Computed values

Task: estimate the HSEsol result for Sr2Ca2SiGe3N4 (space group Pm) (remark: doubtful: it includes the strain energy of another functional's geometry).
Answer: ΔH_mix relative to SrCaGe2N2 (P21/m) and SrCaSi2N2 (P21/m) 6.036 meV/atom